{"compound": "CF2 adsorbed on α-cristobalite SiO2(101) with 4.9 single silanols per nm²", "system": "coverage 0.61 per nm², intact", "method": "HSE06-D3//r2SCAN+rVV10", "remark": "the same calculation in r2SCAN+rVV10 missed its lab check; at best metastable, as a reacted form is lower in r2SCAN+rVV10", "E_ads (negative for stable adsorption) [eV]": -0.37}
{"compound": "SO2 on a Si(100)-(2×1) slab whose dimer atoms each carry one Cl", "system": "molecular adsorption, coverage 0.85 nm⁻²", "method": "rev-vdW-DF2//r2SCAN+rVV10", "remark": "not checked against measurements; at best metastable, as a reacted form is lower in r2SCAN+rVV10", "E_ads (negative for stable adsorption) [eV]": -0.16}